Computed values

crystal & symmetry & system & functional & remark & result \\
\hline
tetragonal Ba$_2$AgTl$_4$Al$_3$ & P$\bar{4}$m2 & - & HSEsol & - & density of states within about 0.2 eV of the Fermi energy 0.336 states/eV per atom \\
tetragonal CuCd$_2$InSe$_4$ & I$\bar{4}$2m & - & PET-OMAD-S+D3(BJ) (machine-learned potential) & - & elastic modulus C$_{44}$ 24.53 GPa; ν$_{VRH}$ 0.376; aggregate compressional wave velocity V$_P$ 3.751 km/s; polycrystalline shear wave velocity 1.673 km/s; θ$_D$^el 191.8 K \\
NaH6PO6 & P212121 & at 5 GPa & GGA-PBEsol & without LO-TO splitting & highest phonon wavenumber at q = 0 (without LO–TO splitting) 3505 cm⁻¹ \\
tetragonal ZnY$_2$Pd$_3$ & P4/mmm & +2% biaxial strain in the (001) plane & LDA & - & average volume per atom 18.2 A^3/atom \\
tetragonal YPd$_5$Al$_4$ & P4/mmm & -0.75% uniaxial strain along [100] & HISS & doubtful & density of states within about 0.2 eV of the Fermi energy 0.297 states/eV per atom \\
trigonal Ba$_6$W$_3$O$_{14}$ & P3 & - & GGA-PBEsol & doubtful: it relaxed to a cell whose proportions differ from the given one's by over 8% & density of states within about 0.4 eV of the Fermi energy 0.627 states/eV per atom \\
cubic Sr$_2$LuFeO$_6$ & Fm$\bar{3}$m & - & vdW-DF2 & - & isotropic shear modulus μ (Hill approximation) 58.45 GPa; E$_{Hill}$ 153.3 GPa; elastic modulus C$_{11}$ 219.7 GPa; elastic modulus C$_{12}$ 93.15 GPa; elastic modulus C$_{44}$ 55.44 GPa; largest atomic spin magnetic moment 2.296 Bohr magnetons \\
trigonal CsMgIrCl$_6$ & P312 & - & optB88-vdW & - & computed bandgap 2.32 eV \\